First-principles data

Task: estimate the HISS result for a neutral V_O center (3-fold site) in Ge2InNaO6 pyroxene (cell size N_atoms = 40).
Answer: calculated width of the largest electronic gap close to EF 4.168 eV and calculated HOMO-LUMO gap 4.168 eV

Q: What does HISS give for a neutral V_H center (9-fold site) in BaH4Ti (R-3m) (cell size N_atoms = 42) (remark: doubtful: the cells may differ in a second way, such as a distortion that only some of them made, so their differences needn't come from the stated change)?
A: The average DOS within approximately ±0.4 eV of the Fermi level is 0.215 states/eV per atom.

Task: estimate the r2SCAN+D3(BJ) result for a neutral Ga_In center (site 4 of 5) in GaIn5Se5Te (P3m1) (relative to the pure elements, supercell of 36 atoms).
Answer: energy of formation 0.09 eV

Q: What does HSE06 give for Zn8S6TeSe (Pm) (remark: doubtful: it includes the strain energy of another functional's geometry)?
A: The enthalpy of mixing ΔH_mix from the R3m end members Zn4S3Te and Zn4S3Se is 1.522 meV atom⁻¹.

Task: estimate the r2SCAN result for a Fe_Mn center in C2MgMnO6 (R-3) (1 out of 4) (remark: doubtful: the run may have ended in a false, metastable or unconverged electronic or spin state).
Answer: substitutional energy 1.92 eV

Q: What does vdW-DF3-opt2 give for Nb substituting for La in T′-La2CuO4 (I4/mmm) (1 in 10) (remark: doubtful: it includes the strain energy of another functional's geometry)?
A: The substitutional energy is 0.71 eV.

Task: estimate the r2SCAN+rVV10 result for CIn2Ti4 (I41/amd).
Answer: volume 16.1 Å3/atom

Task: estimate the HISS result for the (11-20) surface of AgCaF3 (R3c) (11.9 Å thick).
Answer: calculated smallest direct gap 5.077 eV